At the r2SCAN meta-GGA level, Ta15W (Pm-3m) shows an unscreened free-carrier plasma energy ħω_p of 7.96 eV, a lowest volume plasmon energy E_p of 22.12 eV, a plasmonic quality factor −ε_1/ε_2 at 633 nm of 0.42, an α_s (opaque sample) of 33 %, a luminous transmittance T_lum for a 10 nm thin film of 42 % and an average interband ε₂ between 800 and 2500 nm of 8.4.

According to r2SCAN meta-GGA, LaFeGa3 (Pm-3m) has an unscreened free-carrier plasma energy ħω_p of 1.87 eV, a lowest volume plasmon energy E_p of 13.40 eV, an α_s (opaque sample) of 47 %, a luminous transmittance T_lum for a 10 nm thin film of 26 % and an average interband ε₂ between 800 and 2500 nm of 32.

According to r2SCAN meta-GGA, RuLaC2 (Amm2) has an unscreened free-carrier plasma energy ħω_p of 3.51 eV, a minimum unscreened plasma energy over polarizations of 1.01 eV, a lowest volume plasmon energy E_p of 11.10 eV, an interband threshold energy E_ib of 0.59 eV, an α_s (opaque sample) of 53 % and a luminous transmittance T_lum for a 10 nm thin film of 30 %.

At the r2SCAN meta-GGA level, Ir6ZrSc (P4/mmm) shows an unscreened free-carrier plasma energy ħω_p of 5.95 eV, a minimum unscreened plasma energy over polarizations of 5.69 eV, a lowest volume plasmon energy E_p of 13.32 eV, a plasmonic quality factor −ε_1/ε_2 at 633 nm of 0.12, an α_s (opaque sample) of 35 % and a luminous transmittance T_lum for a 10 nm thin film of 20 %.